* monoclinic AuKRbAs (P2_1/m, #11): DFT-PBEsol (remark: doubtful) orientationally averaged electronic relative permittivity εr,∞ 7.306, static refractive index n(0) averaged over directions 2.703
* monoclinic ordered Cs2PtSTe0.5Se0.5 (Cm, #8), pressurized to 6 GPa: r²SCAN+D3(BJ)-ATM orientationally averaged electronic relative permittivity εr,∞ 6.181, static refractive index n(0) averaged over directions 2.486
* orthorhombic Na2KH2F (Amm2, #38): DFT-PBEsol orientationally averaged electronic relative permittivity εr,∞ 2.686, static refractive index n(0) averaged over directions 1.639
* tetragonal WTiK2N4 (I-4, #82): DFT-PBEsol orientationally averaged electronic relative permittivity εr,∞ 6.532, static refractive index n(0) averaged over directions 2.556
* orthorhombic AlMgAsO (Pca2_1, #29): DFT-r2SCAN orientationally averaged electronic relative permittivity εr,∞ 6.342, static refractive index n(0) averaged over directions 2.518
* Ba2WO5 (Pnma): r²SCAN+D3(BJ) orientationally averaged electronic relative permittivity εr,∞ 4.221, static refractive index n(0) averaged over directions 2.054
* trigonal B6As5N (P31m, #157): DFT-PBEsol orientationally averaged electronic relative permittivity εr,∞ 9.743, directionally averaged lattice thermal conductivity κL at 300 K 125.0 W/mK, κL perpendicular to c at 300 K 126.5 W/mK, c-axis phonon thermal conductivity κph at T = 300 K 122.1 W/mK, Tr(κL)/3 at 300 K with zero isotopic mass variance 126.8 W/mK, static refractive index n(0) averaged over directions 3.121
* LiBaSrCuO4 (Pmmm): DFT-PBEsol (remark: doubtful) orientationally averaged electronic relative permittivity εr,∞ 5.615, static refractive index n(0) averaged over directions 2.370
* tetragonal MgSe (P4_2/mnm, #136): PBEsol+D4 (remark: doubtful: the cell's symmetry or starting geometry may have kept it from a lower structure) orientationally averaged electronic relative permittivity εr,∞ 4.560; vs expt.: MgSe (rock-salt, Fm-3m): electronic permittivity 5.95
* tetragonal ordered TiRhAs0.5P0.5 (P-4m2, #115): HLE16 (remark: doubtful) orientationally averaged electronic relative permittivity εr,∞ 20.31, static refractive index n(0) averaged over directions 4.506
* monoclinic Ga2SeSTe (Cc, #9): r²SCAN+D3(BJ)-ATM orientationally averaged electronic relative permittivity εr,∞ 6.073, static refractive index n(0) averaged over directions 2.464
* chalcopyrite AlAgTe2, +1.6% isotropic strain within the (110) plane: DFT-PBEsol (remark: doubtful) orientationally averaged electronic relative permittivity εr,∞ 9.198, static refractive index n(0) averaged over directions 3.033